Calculated properties

gas-phase dissociation TiEt → Ti + C2H5; r2SCAN-D4//ωB97X-D3(BJ) (remark: not checked against measurements; a ground state's spin is unsure); energy required to break the bond at T = 0 K: 2.51 eV
removal of one chlorine atom from an isolated SiCl2(NH3) molecule to leave SiCl(NH3); r2SCAN-D4//ωB97X-D3(BJ) (remark: not checked against measurements); energy required to break the bond at T = 0 K: 4.39 eV
cleavage of the Sb(NH2)–NH2 bond in gas-phase Sb(NH2)2; CCSD(T)//ωB97X-D3(BJ) (remark: not checked against measurements; a ground state's spin is unsure); energy required to break the bond at T = 0 K: 2.58 eV
the gas-phase dissociation GeH → Ge + H; PBE0-D3(BJ)//ωB97X-D3(BJ) (remark: not checked against measurements; an atom's spin-orbit lowering may be too small); energy required to break the bond at T = 0 K: 2.73 eV